Within RPBE, F_i at the (113) twin in C54 TiSi$_{2}$ (area per solute 0.72 nm², axis convention a < b < c) (remark: not checked against measurements) is found to have a ΔE$_{seg}$ for the preferred segregation site, vs an interstitial site in bulk TiSi$_{2}$ (<0 = bound) of -2.38 eV.

Within RPBE + transition-state theory with r2SCAN vibrations, Ru$_{2}$Al$_{3}$ (I4/mmm, tetragonal) (off-stoichiometric, +0.2 at.% Ru) (remark: the same calculation in r2SCAN missed its lab check on diffusion in compounds; a lower path may exist; uses lower magnetic states in which it wasn't relaxed) is found to have an E$_{a}$(Al, ∥ c, 300 °C) for net transport, non-tracer of 3.12 eV, a log10 D_Al (cm²/s) at 100 °C, ∥ c, net transport, not tracer of -43.1, a log10 D_Al (cm²/s) at 300 °C, ∥ c, net transport, not tracer of -28.4 and a log10 D_Al (cm²/s) at 400 °C, ∥ c, net transport, not tracer of -24.3.

An O atom (in C6H17N2OZr; bonded to H and Zr, and to Zn of the surface; accepting an H bond from O, donating an H bond to O) of the adsorbed product of the step O-Zr(NEtMe)3* + H2O → O-Zr(NEtMe)2(OH)* + HNEtMe (earlier: Zr(NEtMe)4 binds at O-H and loses NEtMe as HNEtMe) on amorphous InGaZnO$_{4}$ bearing 6.9 OH groups per square nanometer (adsorbate coverage of 0.86 per nm²) was studied in HSE06 ΔSCF on r2SCAN+rVV10 geometries (remark: not checked against measurements; one small patch, and a learned potential made the glass; the surface is metastable, as it has a lower form; the product may have lower forms), where its O 1s chemical shift referenced to the oxygen atom bonded to 2 H in the free H$_{2}$O molecule equals -4.05 eV.

Within B2GP-PLYP-D3(BJ)//ωB97X-D3(BJ), dissociative electron ionisation of isolated Ru(OH)$_{2}$ (products: Ru(OH), OH⁺, 2 e⁻) (remark: not checked against measurements) is found to have a thermodynamic threshold (T = 0 K) of 16.93 eV.

MoOCl4 adsorbed on a full inhibitor layer of acetylacetone (enol) (bound by Hacac + OH* → C5H7O2* + H2O; 3.6 per nm²) on amorphous Al$_{2}$O$_{3}$ surface bearing 7.2 OH groups per nm² (1.11 nm² surface unit cell, gas-phase pressure of 10 Pa) was studied in transition-state theory on rev-vdW-DF2//r2SCAN+rVV10 (remark: not checked against measurements; one patch of a glass that a learned potential made; the adsorbed precursor is ionized, so this holds only at about one per cell; the slab has a lower form; with estimated vibrations), where its log₁₀ of the equilibrium fractional surface coverage of the undissociated molecule at 400 °C, reactions excluded equals -7.7.

the electron-induced heterolytic cleavage NiOBr → NiBr⁺ + O⁻ in the gas phase was studied in CCSD(T)//ωB97X-D3(BJ) (remark: not checked against measurements; a ground state's spin is unsure), where its thermodynamic threshold (T = 0 K) equals 11.13 eV.

Within LAK on r2SCAN geometries, a Zn atom (neighbours O at 1.87, 1.90 and 1.91 Å; nearest metal Ga at 3.03 Å; 2.11 Å from the defect) at an O vacancy (charge +1; the missing O was bonded to 1 Ga and 3 Zn; nearest metals Ga at 1.8 Å, Zn at 2.1 Å, Zn at 2.7 Å, Ga at 2.8 Å and Zn at 3.1 Å) in amorphous Ga-Zn oxide (Ga:Zn = 1:1) (remark: not checked against measurements; a learned potential made the glass; the isotropic part lacks core polarization; this form is never the stable one in HSE06) is found to have an isotropic ⁶⁷Zn hyperfine coupling constant of -6.8 MHz, a principal ⁶⁷Zn hyperfine coupling constant of smallest magnitude of -1.4 MHz, a principal ⁶⁷Zn HFCC (middle in magnitude) of -8.8 MHz and a ⁶⁷Zn hyperfine tensor eigenvalue of greatest magnitude of -10.1 MHz.

Within r2SCAN+rVV10//rev-vdW-DF2, the (110) surface of CuAl (C2/m) (outer planes as cut: Cu/Al/Cu/Cu at depths of 0.0/0.4/0.6/1.0 Å, axes: 12.1 × 4.1 × 6.9 Å) (remark: not checked against measurements) is found to have a work function φ of 4.5 eV.